Calculated properties

1. cubic SrF₂: DD-RSH-CAM with spin-orbit coupling computed lowest direct band-to-band transition energy minus band gap in DD-RSH-CAM 0.03 eV
2. orthorhombic BiSn₂Se₂Br₃ in Cmc2₁: DD-RSH-CAM with spin-orbit coupling computed lowest direct band-to-band transition energy minus band gap in DD-RSH-CAM 0.00 eV
3. LiGe2N3 in Cc: DD-RSH-CAM with spin-orbit coupling computed lowest direct band-to-band transition energy minus band gap in DD-RSH-CAM 0.00 eV
4. monoclinic LiInS₂ in Pm: DD-RSH-CAM with spin-orbit coupling computed lowest direct band-to-band transition energy minus band gap in DD-RSH-CAM 0.00 eV
5. CsSr2Br4Cl in I4/mcm: DD-RSH-CAM with spin-orbit coupling computed lowest direct band-to-band transition energy minus band gap in DD-RSH-CAM 0.00 eV
6. scheelite-type NaReO₄: DD-RSH-CAM with spin-orbit coupling computed lowest direct band-to-band transition energy minus band gap in DD-RSH-CAM 0.00 eV
7. orthorhombic Cs₂GeP₂ in Ibam: DD-RSH-CAM with spin-orbit coupling computed lowest direct band-to-band transition energy minus band gap in DD-RSH-CAM 0.48 eV
8. orthorhombic NaAlS₂ in Pna2₁: DD-RSH-CAM computed lowest direct band-to-band transition energy minus band gap in DD-RSH-CAM 0.15 eV